The reaction Si-N + CH3OH → Si-OCH3 + H-N of one molecule with one Si-N bond in amorphous phase of Si2N2O (at one 1.72 Å bond picked as typical, with the attacked Si bonded to 4 N, and the leaving N to 3 Si at angles of 118° and 128° to the bond) was studied in r2SCAN on r2SCAN+rVV10 geometries (remark: not checked against measurements; a learned potential made the glass), where its energy of the unreacted molecule adjacent to the bond vs. the isolated molecule and guest-free glass equals 3.18 eV. The reaction GeH3SiH3(g) → GeH3* + SiH3* (dissociative adsorption) at two bonded surface atoms (bare Ge and bare Ge) on H-covered Ge(110) surface, apart from the reacting sites (1.36 nm² cell) was studied in HSE06-D3(BJ)//r2SCAN+rVV10 (remark: not checked against measurements), where its adsorption energy of the reactant before it reacts (negative values mean binding) equals -0.61 eV and its reaction energy at the most stable site found, from separated reactants to product equals -2.23 eV.